{"compound": "Cr1 Mo1 Sb4", "space_group": "P2, #3", "system": "-3% biaxial strain in (010), no Poisson relaxation", "method": "DFT-PBE", "density of states within about 0.4 eV of the Fermi level [states/eV per atom]": 0.687, "largest spin moment on one atom [μB]": 2.504, "energy relative to the unstrained cell [meV/atom]": 31.17, "mean in-plane stress, positive in tension [GPa]": -7.503}
{"compound": "Cr4 Mo3 N8 Zr1", "space_group": "Cm, #8", "system": "uniaxial strain ε = -3.6% along [010]", "method": "DFT (r2SCAN)", "density of states within about 0.4 eV of the Fermi level [states/eV per atom]": 0.512}
{"compound": "Ba3 Fe2 O5 Se1", "space_group": "P4/mmm, #123", "method": "DFT-PBEsol", "density of states within about 0.4 eV of the Fermi level [states/eV per atom]": 0.397, "spin polarisation near the Fermi level [%]": -26.55, "largest spin moment on one atom [μB]": 3.228}
{"compound": "Ge3 Ni8 Si1", "space_group": "Imm2, #44", "system": "at p = 12 GPa", "method": "DFT (r2SCAN)", "density of states within about 0.4 eV of the Fermi level [states/eV per atom]": 0.481}
{"compound": "Y2C3", "space_group": "I-43d", "method": "LAK", "density of states within about 0.4 eV of the Fermi level [states/eV per atom]": 0.317}
{"compound": "gamma′-Fe4C", "system": "AFM stacking of FM (111) layers", "method": "DFT-PBE", "density of states within about 0.4 eV of the Fermi level [states/eV per atom]": 1.273, "largest spin moment on one atom [μB]": 3.021, "energy relative to the ferromagnetic start [meV per Fe atom]": 116.5}
{"compound": "ZrTi3Ge4Si4", "space_group": "C2", "system": "-1% uniaxial strain along [001]", "method": "DFT-PBEsol", "density of states within about 0.4 eV of the Fermi level [states/eV per atom]": 0.351, "energy relative to the unstrained cell [meV/atom]": 1.594, "uniaxial stress, positive in tension [GPa]": -3.334}
{"compound": "NbW2MoSe8", "space_group": "Pmm2", "system": "+1.5% biaxial strain in the (010) plane, other dimensions held", "method": "r²SCAN+D3(BJ)", "remark": "doubtful: the average over energy may be far from the value at the Fermi level itself, and can even change the other way", "density of states within about 0.4 eV of the Fermi level [states/eV per atom]": 0.234}
{"compound": "ZrCo6Ge6", "space_group": "P6/mmm", "system": "-1.6% biaxial strain in the (11-20) plane", "method": "DFT-PBEsol", "density of states within about 0.4 eV of the Fermi level [states/eV per atom]": 0.665}
{"compound": "MnFe2Pd3Ni6", "space_group": "Pmm2", "method": "DFT (r2SCAN)", "density of states within about 0.4 eV of the Fermi level [states/eV per atom]": 0.540, "spin polarisation near the Fermi level [%]": -47.27, "largest spin moment on one atom [μB]": 3.748}
{"compound": "Co1 Mn1 S1", "space_group": "P42/mmc, #131", "method": "DFT-PBEsol", "density of states within about 0.4 eV of the Fermi level [states/eV per atom]": 0.792, "spin polarisation near the Fermi level [%]": 15.54, "largest spin moment on one atom [μB]": 3.266, "energy relative to the F-43m order [meV/atom]": 128.3}
{"compound": "Nb1 O8 Ta3", "space_group": "C2/m, #12", "system": "fixed NbV3O8 cell", "method": "DFT-PBE", "remark": "doubtful: the average over energy may be far from the value at the Fermi level itself, and can even change the other way", "density of states within about 0.4 eV of the Fermi level [states/eV per atom]": 0.420}